Simulation summary

When FeScF6 (space group R-3, no. 148) is calculated with r²SCAN+U, the shear modulus is 29.7 GPa, the Young's modulus is 55.2 GPa, the Poisson ratio is -0.07, the density is 3.18 g/cm³, the hydrostatic bulk modulus is 11.1 GPa and the universal anisotropy index is 4.5. When PdTeS (space group C2/m, no. 12) is calculated with DFT-r2SCAN, the shear modulus is 23.9 GPa, the Young's modulus is 61.6 GPa, the Poisson ratio is 0.29, the density is 6.52 g/cm³, the hydrostatic bulk modulus is 42.0 GPa and the universal anisotropy index is 2.2. When RhAuZn2 (space group P4/mmm, no. 123) is calculated with DFT-r2SCAN, the shear modulus is 67.9 GPa, the Young's modulus is 180 GPa, the Poisson ratio is 0.32, the density is 12.5 g/cm³, the hydrostatic bulk modulus is 169 GPa and the universal anisotropy index is 0.58. We ran DFT-r2SCAN on LaPt2B2C (space group I4/mmm, no. 139) and found that its shear modulus is 80.1 GPa, its Young's modulus is 212 GPa, its Poisson ratio is 0.32, its density is 11.5 g/cm³, its hydrostatic bulk modulus is 201 GPa and its universal anisotropy index is 0.64. We ran r²SCAN+U on MnTe2O5 (space group Pbcn) and found that its shear modulus is 28.7 GPa, its Young's modulus is 74.2 GPa, its Poisson ratio is 0.29, its density is 5.21 g/cm³, its hydrostatic bulk modulus is 59.3 GPa and its universal anisotropy index is 0.61. When YAu3Ga2 (space group C2/m, no. 12) is calculated with DFT-r2SCAN, the shear modulus is 32.2 GPa, the Young's modulus is 87.8 GPa, the Poisson ratio is 0.36, the density is 12 g/cm³, the hydrostatic bulk modulus is 107 GPa and the universal anisotropy index is 1.3. We ran DFT-r2SCAN on LaScGa6 (space group P4/mmm, no. 123) and found that its shear modulus is 39.0 GPa, its Young's modulus is 98.9 GPa, its Poisson ratio is 0.27, its density is 6.41 g/cm³, its hydrostatic bulk modulus is 70.7 GPa and its universal anisotropy index is 0.05. When SrNi5P3 (space group Cmcm) is calculated with DFT-r2SCAN, the shear modulus is 76.9 GPa, the Young's modulus is 198 GPa, the Poisson ratio is 0.29, the density is 6.52 g/cm³, the hydrostatic bulk modulus is 155 GPa and the universal anisotropy index is 0.21. When Sr3IrO6 (space group P1, no. 1) is calculated with DFT-r2SCAN, the shear modulus is 44.0 GPa, the Young's modulus is 115 GPa, the Poisson ratio is 0.31, the density is 6.44 g/cm³, the hydrostatic bulk modulus is 101 GPa and the universal anisotropy index is 0.38. We ran DFT-r2SCAN on BaMgCuGe2 (space group I-4m2, no. 119) and found that its shear modulus is 40.8 GPa, its Young's modulus is 99.4 GPa, its Poisson ratio is 0.22, its density is 5.55 g/cm³, its hydrostatic bulk modulus is 58.5 GPa and its universal anisotropy index is 0.22. We ran DFT-r2SCAN on Ru2GaGe (space group Fm-3m, no. 225) and found that its shear modulus is 88.1 GPa, its Young's modulus is 235 GPa, its Poisson ratio is 0.33, its density is 10.6 g/cm³, its hydrostatic bulk modulus is 232 GPa and its universal anisotropy index is 0.40. We ran DFT-r2SCAN on Nb2Ge (space group I4/mmm, no. 139) and found that its shear modulus is 54.0 GPa, its Young's modulus is 147 GPa, its Poisson ratio is 0.36, its density is 8.30 g/cm³, its hydrostatic bulk modulus is 178 GPa and its universal anisotropy index is 5.3.